Calculated properties

Within hybrid DFT (HSE06), BaMgAg2V2O8 in P-3, trigonal (uniaxially strained by +0.75% along [1-100]) is found to have a lattice constant a of 5.546 Å, a lattice constant c of 7.247 Å, a density of 5.250 g/cm³, a mean distance to the nearest neighbour of 1.902 Å, a shortest distance from V to its first shell of neighbours of 1.661 Å and a longest distance from V to its first shell of neighbours of 1.719 Å.